Simulation summary

Task: estimate the DFT (PBEsol) result for MnNiP (P-62m) (biaxially strained by +1.6% in the (10-10) plane).
Answer: lattice constant c 3.455 Å, density 7.185 g/cm³, mean distance to the nearest neighbour 2.231 Å, shortest distance from Ni to its first shell of neighbours 2.172 Å, longest distance from Ni to its first shell of neighbours 2.297 Å and strain normal to the (10-10) plane -1.389 %

Q: What does vdW-DF-cx give for Fe₂CoPd (P4/mmm) (biaxially strained by -4.5% in the (001) plane)?
A: The net magnetic moment is 1.81 μB per atom.

Q: What does LAK give for double perovskite Ba₂CaIrO₆ (remark: doubtful: it includes the strain energy of another functional's geometry)?
A: The formation energy is -2.45 eV per atom.

Q: What does HSE03 give for Al5PAs4 (R3m)?
A: The calculated smallest direct gap is 2.690 eV.